Calculated properties

Q: What does a mean-field microkinetic model on r²SCAN+rVV10//rev-vdW-DF2 (worse than guessing on published processes) give for thermal ALD of Cu on Cu(111) from Cu(hfac)2, then O2, then NH3 (doses: 10 Pa for 2 s then 100 Pa for 10 s then 100 Pa for 10 s, with 5 s purges, hfac: hexafluoroacetylacetonate) (remark: this model missed its lab check; the precursor already loosens a ligand as it lands; the model has no sink for the precursor's carbon, so any that stays limits growth; saturation is unsure, as dense layers rebuild the surface; no growth of Cu, with solid C favoured; that may be false, as this functional puts deposition too far uphill)?
A: The net Cu GPC at 100 °C is 0.00 atoms/nm² and the net Cu GPC at 200 °C is 0.00 atoms/nm².